initially adsorbate-free Mo(100) slab with Cl added at an areal density of 2.5 nm⁻², recoil ejection of MoCl from the surface, MoCl kicked as a unit along the outward surface normal, shared ligands included, bound by 9 Mo-Mo and 1 Cl-Mo bonds, Mo 2.12 Å below the topmost atom, 0.79 nm² supercell, T = 0 K, one 8.093 eV recoil trajectory | r2SCAN molecular dynamics | potential energy change at 15.98 fs: 1.32 eV | potential energy change at 33.83 fs: 2.96 eV | potential energy change at 54.13 fs: 4.15 eV | potential energy change at 77.26 fs: 5.07 eV | potential energy change at 102.59 fs: 5.76 eV | potential energy change at 137.41 fs: 6.28 eV
Si(111), with one H on each top Si atom, after 7.8 exchanges per nm² of H for F, one impact of a neutral 25 eV Ar atom, incident along the normal, aimed at a point 0.1 Å from the highest Si atom, on a line that passes 0.10 Å from F 1.6 Å above the top and 0.10 Å from Si at the top, slab at 0 K, depths below the host's highest atom, negative above it | r2SCAN molecular dynamics (remark: one trajectory, not a mean) | potential energy change at 91.9 fs: 14.93 eV | potential energy change at 132.7 fs: 15.16 eV | potential energy change at 174.7 fs: 12.20 eV | potential energy change at 216.7 fs: 12.13 eV | potential energy change at 258.7 fs: 11.36 eV | potential energy change at 300.7 fs: 11.04 eV
fluorinated monoclinic HfO2(-111), with 18.3 F per nm², one impact of a neutral 50 eV Xe atom, incident along the normal, on a line that passes 1.14 Å from F 1.0 Å above the top and 1.30 Å from Hf 0.5 Å below the top, slab at 0 K, depths below the host's highest atom, negative above it | r2SCAN molecular dynamics (remark: one trajectory, not a mean) | potential energy change at 1.3 fs: -0.02 eV | potential energy change at 8.9 fs: 0.07 eV | potential energy change at 16.5 fs: 0.97 eV | potential energy change at 24.3 fs: 4.39 eV | potential energy change at 32.6 fs: 7.51 eV | potential energy change at 41.6 fs: 16.57 eV
bare W(100), one impact of a neutral 25 eV He atom, incident along the normal, on a line that passes 1.63 Å from W at the top and 1.06 Å from W 1.5 Å below the top, slab at 0 K, depths below the host's highest atom, negative above it | r2SCAN molecular dynamics (remark: one trajectory, not a mean) | potential energy change at 12.2 fs: 9.56 eV | potential energy change at 14.7 fs: 9.13 eV | potential energy change at 26.1 fs: 22.36 eV | potential energy change at 56.6 fs: 10.56 eV | potential energy change at 114 fs: 14.01 eV | potential energy change at 215 fs: 13.58 eV
initially adsorbate-free Al(111) slab with H added at an areal density of 3.6 nm⁻², recoil ejection of AlH from the surface, AlH group with 6 Al–Al bonds to the solid and its Al at 1.61 Å below the outermost atom, launched as a whole with 3.645 eV along the outward normal, 0.83 nm² surface cell, T = 0 K, single trajectory | r2SCAN molecular dynamics | potential energy change at 114.55 fs: 3.08 eV
hydroxylated α-Al2O3(0001), with 5.1 terminal OH and 5.1 bridging OH per nm², recoil ejection of Al(OH) from the surface, 14.98 eV of recoil energy imparted along the outward normal to the entire Al(OH) moiety, attached via 3 Al–O bonds with its Al lying 2.31 Å beneath the topmost atom, 1.37 nm² simulation cell, 0 K, single run | r2SCAN molecular dynamics | potential energy change at 108.79 fs: 12.18 eV
uncovered TiN(100) substrate, one impact of a neutral 50 eV Ar atom, incident at 30° from the normal, on a line that passes 0.06 Å from N at the top and 1.98 Å from Ti 0.2 Å below the top, slab at 0 K, depths below the host's highest atom, negative above it | r2SCAN molecular dynamics (remark: one trajectory, not a mean) | potential energy change at 26.3 fs: 18.48 eV | potential energy change at 27.5 fs: 19.57 eV | potential energy change at 62.8 fs: 31.89 eV | potential energy change at 150.7 fs: 24.05 eV | potential energy change at 193.5 fs: 19.20 eV | potential energy change at 219.7 fs: 20.17 eV
α-quartz SiO₂(0001) with 9.7 geminal silanols per nm², after adding 2.8 HF per nm², one impact of a neutral 50 eV Ar atom, incident along the normal, on a line that passes 1.49 Å from H 2.4 Å above the top and 1.65 Å from O 1.6 Å above the top, slab at 0 K, depths below the host's highest atom, negative above it | r2SCAN molecular dynamics (remark: the total energy wasn't well conserved; one trajectory, not a mean) | potential energy change at 27.6 fs: 15.67 eV | potential energy change at 29.6 fs: 17.77 eV | potential energy change at 47.8 fs: 18.32 eV | potential energy change at 94.3 fs: 30.67 eV | potential energy change at 175 fs: 24.52 eV | potential energy change at 252.1 fs: 21.14 eV
Cl/Si₀.₅Ge₀.₅(100)-(2×1) at a coverage of 1 Cl per dimer atom, one impact of a neutral 50 eV Ar atom, normal incidence (polar angle 0°), impact parameter 0.1 Å to the highest atom (Cl), 0.10 Å to Cl 2.0 Å above the top and 0.75 Å to Ge at the top, slab temperature 0 K, depths below the host's topmost atom, negative above | r2SCAN molecular dynamics (remark: one trajectory, not a mean) | potential energy change at 46.7 fs: 5.36 eV | potential energy change at 71 fs: 18.42 eV | potential energy change at 94.2 fs: 18.43 eV | potential energy change at 117.7 fs: 28.58 eV | potential energy change at 141 fs: 30.14 eV | potential energy change at 183 fs: 33.64 eV
a-InGaZnO₄, initially bare, after adding HCl at 6.0 nm⁻², recoil ejection of GaCl from the surface, kick along the outward normal to the group GaCl as a whole with ligands that it shared with its neighbours, which has 4 Ga-O and 1 Cl-Zn bonds to the surface and whose Ga lies 3.52 Å below the highest atom, 1.16 nm² cell at 0 K, one trajectory after a recoil of 14.28 eV | r2SCAN molecular dynamics (remark: may be off, as the trajectory didn't conserve energy well; a learned potential made the glass) | potential energy change at 10.3 fs: 1.27 eV | potential energy change at 20.8 fs: 3.03 eV | potential energy change at 32.8 fs: 4.44 eV | potential energy change at 47.8 fs: 5.79 eV | potential energy change at 64.3 fs: 6.92 eV | potential energy change at 83.8 fs: 7.98 eV
fluorinated MgO(111), with 13.1 bridging F per nm², recoil ejection of MgF3 from the surface, collective outward surface-normal recoil of 19.11 eV on MgF₃ with its co-shared ligands, 3 Mg-O and 6 F-Mg substrate bonds, Mg 0.96 Å below the highest atom, 0.91 nm² cell, 0 K, one trajectory | r2SCAN molecular dynamics | potential energy change at 74.6 fs: 12.96 eV
initially adsorbate-free Ru(0001) slab with O added at an areal density of 1.3 nm⁻², recoil ejection of RuO from the surface, RuO kicked as a unit along the outward surface normal, shared ligands included, bound by 9 Ru-Ru and 2 O-Ru bonds, Ru 1.09 Å below the topmost atom, 0.76 nm² supercell, T = 0 K, one 10.3 eV recoil trajectory | r2SCAN molecular dynamics | potential energy change at 14.13 fs: 1.67 eV | potential energy change at 28.37 fs: 3.31 eV | potential energy change at 44.06 fs: 4.39 eV | potential energy change at 64.56 fs: 5.56 eV | potential energy change at 88.56 fs: 7.03 eV | potential energy change at 115.56 fs: 8.30 eV
initially adsorbate-free Cu(110) slab with Cl added at an areal density of 8.4 nm⁻², recoil ejection of Cu from the surface, single MD trajectory, 6.24 eV outward normal recoil of Cu (7 Cu-Cu, 2 Cu-Cl surface bonds, depth 1.82 Å below the top atom), cell area 0.72 nm², 0 K | r2SCAN molecular dynamics | potential energy change at 13.57 fs: 0.69 eV | potential energy change at 24.92 fs: 1.10 eV | potential energy change at 39.51 fs: 1.14 eV | potential energy change at 52.2 fs: 1.81 eV | potential energy change at 68.5 fs: 2.54 eV | potential energy change at 86.95 fs: 2.76 eV